Calculated properties

With LDA, we obtain for BaPtWO$_6$ (No. 149) an average volume per atom of 14.7 Å^3/atom.
Calculations on Mg$_2$Hf$_3$GeO$_{10}$ (No. 8) with PBEsol yield a compression modulus of 155 GPa.
Calculations on SiO$_2$ (No. 20) with HSE06+BSE yield a ground-state direct-exciton binding energy of 1.327 eV and a BSE refractive index at 589 nm of 1.555. In experiments on SiO2 (amorphous, fused quartz), the refractive index is 1.46 (visible). In experiments on SiO2 (α-quartz, P3121), the exciton binding energy is 0.6 eV (single crystal, approximate, absorption edge minus first exciton peak).
With GFN1-xTB (tight binding), we obtain for W (No. 223) (+1% uniaxial strain along [110], other dimensions held) (remark: without LO-TO splitting) a top zone-centre optical mode of 374 1/cm.
With r2SCAN, we obtain for Sc$_2$AuZn (No. 123) a D(E) averaged from about 0.2 eV below to about 0.2 eV above E$_F$ of 0.443 states/eV per atom, a mean Fermi speed of 4.340 10⁵ m/s, an unscreened plasma energy averaged over polarisation directions of 3.629 eV, an ab-plane unscreened plasma frequency of 2.808 eV, a Drude plasma energy ħω_p along the c axis of 4.872 eV and a directionally averaged resistivity–mean free path product of 19.65 10⁻¹⁶ Ω m².
With PBEsol, we obtain for Zr$_2$Sn (No. 65) an elastic Debye temperature θ$_D$ of 296.7 K.
With r2SCAN, we obtain for ScRhAu$_2$ (No. 123) (-3% uniaxial strain along [110]) a mean transverse normal strain of 1.114 %.
With r2SCAN+rVV10, we obtain for B$_3$N$_2$Sb (No. 155) a heat of formation of -0.41 eV per atom.